Simulation summary

missing nitrogen atom with 2 added hydrogen atoms near the GaN(0001)/Al2SiO5 interface, 1.5 Å into the GaN from interface 1, the Ga face, (0001), of GaN against Al2SiO5 | HSE06 hybrid DFT (remark: one site in one model; a metastable level; the passivant doesn't stay bonded at the defect; the defect moves or rebonds away from this site; includes a wider rearrangement of the stack; an unsure charge correction; this method missed its lab check) | Fermi level position above the GaN VBM where the stable charge state changes between +5 and +4 2.00 eV
S-for-N substitution at a threefold N bonded to three Ga, close to the interface between Si3N4 and the polar faces of GaN, 1.0 Å into the GaN from interface 2, the N face, (000-1), of GaN against Si3N4 | r2SCAN meta-GGA (remark: one site in one model; the carrier is trapped on other atoms nearby; the same calculation in HSE06 missed its lab check) | Fermi level position above the GaN VBM where the stable charge state changes between +2 and +1 0.03 eV
near-interface Ga vacancy in a pseudomorphic Al0.25Ga0.75N/GaN(0001) heterostructure, 4.2 Å into the Al0.25Ga0.75N from interface 1, the Ga face, (0001), of GaN against Al0.25Ga0.75N, at a site bonded to 4 N | HSE06 hybrid DFT (remark: one site in one model; the defect moves or rebonds away from this site; not converged with the cell's size; this method missed its lab check) | Fermi level position above the GaN VBM where the stable charge state changes between +4 and +3 0.07 eV | conduction band minimum of GaN minus the (+4/+3) charge transition level 3.14 eV | Fermi level position above the Al0.25Ga0.75N VBM where the stable charge state changes between +4 and +3 0.25 eV | conduction band minimum of Al0.25Ga0.75N minus the (+4/+3) charge transition level 3.46 eV | Fermi level position above the GaN VBM where the stable charge state changes between +3 and 0 0.81 eV | conduction band minimum of GaN minus the (+3/0) charge transition level 2.40 eV
single nitrogen vacancy near the interface of fully strained Al0.5Ga0.5N on (0001)-oriented GaN, 1.6 Å into the GaN from interface 1, the Ga face, (0001), of GaN against Al0.5Ga0.5N, at a site bonded to 4 Ga | HISS (remark: one site in one model; a metastable level in HSE06; the same calculation in HSE06 missed its lab check) | Fermi level position above the GaN VBM where the stable charge state changes between +3 and +2 0.91 eV | Fermi level position above the GaN VBM where the stable charge state changes between +2 and +1 0.85 eV
Ga on Al's site near the interface of Al2O3 on GaN(0001), 4.9 Å into the amorphous Al2O3 from interface 2, the N face, (000-1), of GaN against Al2O3, at a site bonded to 5 O | HSE06 hybrid DFT (remark: one site in one model; one charge is only metastable; includes a wider rearrangement of the stack; this method missed its lab check) | Fermi level position above the GaN VBM where the stable charge state changes between 0 and -1 5.24 eV | conduction band minimum of GaN minus the (0/-1) charge transition level -2.03 eV | thermodynamic charge-state transition energy (0/-1) measured from the valence band top of amorphous Al2O3 6.17 eV | depth of the (0/-1) defect level below the conduction band edge of amorphous Al2O3 -0.74 eV
Ga-site vacancy close to the interface of SiO2 on the polar GaN faces, 3.3 Å into the GaN from interface 1, the Ga face, (0001), of GaN against SiO2, at a site bonded to 4 N | HISS (remark: one site in one model; the same calculation in HSE06 missed its lab check) | Fermi level position above the GaN VBM where the stable charge state changes between 0 and -1 1.51 eV
oxygen vacancy with an added hydrogen atom near the interface of HfO2 deposited on GaN(0001), 0.8 Å into the amorphous HfO2 from interface 1, the Ga face, (0001), of GaN against HfO2 | TASK (remark: one site in one model; one charge is only metastable; includes a wider rearrangement of the stack; the same calculation in HSE06 missed its lab check) | Fermi level position above the GaN VBM where the stable charge state changes between +1 and 0 4.15 eV | Fermi level position above the GaN VBM where the stable charge state changes between +1 and -1 3.20 eV